Sc2YSi4 (Immm, orthorhombic) by GGA-PBEsol => softest optical mode frequency at q = 0 (negative if unstable) 116.9 cm-1
TlY3 (Pm-3m, cubic), -1.5% biaxial strain in the (111) plane by LDA => softest optical mode frequency at q = 0 (negative if unstable) 86.73 cm-1
VB3 (R-3m) by PET-MAD-S 1.6 (machine-learned potential) => softest optical mode frequency at q = 0 (negative if unstable) 209.4 cm-1
Fe10SnGe (C2/m) by SevenNet-l3i5 (machine-learned potential) => softest optical mode frequency at q = 0 (negative if unstable) 25.21 cm-1
C30H12S4 (P-1, triclinic) by r2SCAN+D3(BJ) => softest optical mode frequency at q = 0 (negative if unstable) 20.70 cm-1
C6H4BrNO (P21, monoclinic), at 3 GPa by rVV10 => softest optical mode frequency at q = 0 (negative if unstable) 58.70 cm-1
MoNbC2 (P-6m2, hexagonal) by HSEsol => softest optical mode frequency at q = 0 (negative if unstable) 187.4 cm-1
BaMgAl3 (I-4m2) by r²SCAN => softest optical mode frequency at q = 0 (negative if unstable) 109.9 cm-1
Al3U (Pm-3m, cubic), +2.25% uniaxial strain along [001], other dimensions held by r²SCAN (remark: not the ground state; doubtful) => softest optical mode frequency at q = 0 (negative if unstable) 154.2 cm-1
BiTaS4 (P2/m) by rVV10 => softest optical mode frequency at q = 0 (negative if unstable) -109.4 cm-1
NiCuRh4Ru6 (P3m1, trigonal) by PET-OMat-S (machine-learned potential) => softest optical mode frequency at q = 0 (negative if unstable) 30.72 cm-1
Li3MgRu4Zn4 (Cm) by GGA-PBEsol => softest optical mode frequency at q = 0 (negative if unstable) 47.13 cm-1